Simulation summary

## Sr2In2Al (space group C2/m)
HSE12 results
theoretical band gap: 0.00 eV

## Po (space group R-3m), (10-10) surface, 12.4 Å film
DFT (LDA) results
theoretical band gap: 0.00 eV
measured: bulk Po (β, simple rhombohedral, R-3m): band gap 0 eV (metallic, no gap)